DFT results

[HSE06-D3(BJ)//r²SCAN+rVV10] Si(100)-(2×1) with one Si–OH and one Si–H on every dimer (same-side OH ordering along the row), reaction O-H* + AlMe3 → O-AlMe2* + CH4 (first ligand exchange), 1.18 nm² supercell (remark: r2SCAN+rVV10 missed its lab check on barriers): activation barrier (from the adsorbed state) = 0.68 eV, transition-state energy (relative to the separated reactants) = -0.63 eV, reverse barrier (from the adsorbed products) = 1.91 eV
[ωB97M-V//r²SCAN+rVV10 with a CCSD(T) cluster correction] α-cristobalite SiO2(101) with 4.9 Q3 silanols per nm², etch step (*NH)3SiF + HF(g) → (*NH)2SiF2 + *NH2 (HF breaking the Si-N back bond; NH in place of three of the site's O neighbours), 1.63 nm² surface cell (remark: r2SCAN+rVV10 missed its lab check on barriers): activation barrier (from the adsorbed state) = 1.25 eV, transition-state energy (relative to the separated reactants) = 0.64 eV, reverse barrier = 1.11 eV
[RPBE//r²SCAN+rVV10] pristine α-Al2O3(0001), reaction SiMe3(NMe2) → SiMe3* + NMe2* (dissociative adsorption), 1.37 nm² surface cell (remark: r2SCAN+rVV10 missed its lab check on barriers): activation barrier (from the adsorbed state) = 1.92 eV, transition-state energy (relative to the separated reactants) = 1.08 eV, reverse barrier = 0.77 eV
[r²SCAN+rVV10] Ag(111) with 0.9 Br per nm² on its terrace, etch step *Ag + *Br → AgBr(g) (the Ag is an adatom, and takes Br from the terrace), 1.15 nm² cell (remark: not checked against measurements; the saddle may be that of another motion): activation barrier = 0.06 eV, reverse barrier (from the adsorbed products) = 0.07 eV, overall barrier (largest rise from any state to a later one, desorption included) = 2.50 eV
[HSE06-D3(BJ)//r²SCAN+rVV10] β-phase Si3N4(0001) with mixed surface termination, 6.0 NH2 plus 6.0 NH per nm², etch step (*N)2(*NH)Si(NH2) + HF(g) → (*N)(*NH)SiF(NH2) + *NH (HF breaking the Si-N back bond (to *N)), 1.50 nm² surface cell (remark: r2SCAN+rVV10 missed its lab check on barriers; a higher saddle may lie on the way): activation barrier (from the adsorbed state) = 2.03 eV, transition-state energy (relative to the separated reactants) = 1.31 eV
[HSE06-D3(BJ)//r²SCAN+rVV10] otherwise clean Si(001)-(2×1) with one subsurface P atom directly below the reaction site, reaction Cl* + H* → HCl(g) (recombinative desorption) at neighbouring atoms of two dimers in one row (Si-Cl and Si-H), 2.36 nm² surface cell (remark: r2SCAN+rVV10 missed its lab check on barriers; its electronic state is in doubt; no saddle was found): activation barrier = 2.91 eV
[optB88-vdW//r²SCAN+rVV10] clean Ru(0001), reaction RuO4 → RuO4* (between the inhibitors) at a full inhibitor layer of ethanethiol (bound by EtSH → C2H5S* + ½ H2; 6.3 per nm²), 1.57 nm² supercell (remark: not checked against measurements; the adsorbed precursor is ionized, so this holds only at about one per cell; the inhibitors move aside, over an unknown barrier; the top may be a constrained point on the way into the layer): activation barrier (from the adsorbed state) = 0.81 eV
[r²SCAN+rVV10] H/Ge(111), reaction SiHCl3(g) + H* → SiHCl2* + HCl(g) (exchange with a surface group; the two bonds swap partners) at a surface Ge atom, 1.25 nm² surface cell (remark: not checked against measurements): activation barrier (from the adsorbed state) = 1.98 eV, transition-state energy (relative to the separated reactants) = 1.74 eV, reverse barrier (from the adsorbed products) = 1.46 eV, overall barrier (largest rise from any state to a later one, desorption included) = 1.98 eV
[r²SCAN+rVV10] bare rutile TiO2(110), reaction SiMe3(NMe2) → SiMe3* + NMe2* (dissociative adsorption), 1.15 nm² surface cell (remark: this method missed its lab check on barriers; sensitive to the slab's thickness): activation barrier (from the adsorbed state) = 1.02 eV, transition-state energy (relative to the separated reactants) = -0.16 eV, reverse barrier = 1.87 eV, overall barrier (largest rise from any state to a later one) = 1.02 eV
[RPBE//r²SCAN+rVV10] unpassivated clean AlAs(110) surface, reaction Sb (adatom) + As (top layer) → Sb (top layer) + As (adatom) (an adatom's exchange into the top layer), 1.36 nm² surface cell (remark: not checked against measurements; a lower path may exist): activation barrier = 1.34 eV, reverse barrier = 0.80 eV
[HSE06-D3(BJ)//r²SCAN+rVV10] hydroxylated monoclinic ZrO2(-111) with 4.5 bridging OH/nm², reaction O-H* + Zr(NMe2)4 → O-Zr(NMe2)3* + HNMe2 (first ligand exchange), 1.33 nm² surface cell (remark: r2SCAN+rVV10 missed its lab check on barriers; a higher saddle may lie on the way; a lower path may exist): activation barrier (from the adsorbed state) = 0.36 eV, transition-state energy (relative to the separated reactants) = -2.89 eV, reverse barrier (from the adsorbed products) = 0.79 eV, overall barrier (largest rise from any state to a later one, desorption included) = 0.64 eV
[RPBE//r²SCAN+rVV10] clean (100)-oriented TiN surface, reaction HBpin → B(pin)* + H* (HBpin = pinacolborane), 1.16 nm² supercell (remark: r2SCAN+rVV10 missed its lab check on barriers): activation barrier (from the adsorbed state) = 1.00 eV, transition-state energy (relative to the separated reactants) = 1.17 eV